Within r2SCAN meta-GGA, interfacial W in the Ru(0001)/β-Si₃N₄(0001) coincidence-lattice supercell (most favorable segregation site, 1 solute per 1.58 nm², supercell with 25:3 surface cells, rotation angle 30°, in-plane strains in Si₃N₄ of 2.6% and 2.6%) (remark: an idealized interface, with no sites tried inside the Si3N4) is found to have a solute-to-nearest-N distance for the W solute of 2.06 angstrom, a solute-to-nearest-Ru distance for the W solute of 2.63 angstrom, a net atomic charge of the W solute (Bader) of 1.12 e, a Hirshfeld magnetic moment on the W solute atom of 0.00 μ_B and a Voronoi volume of the W solute of 14.4 Å3.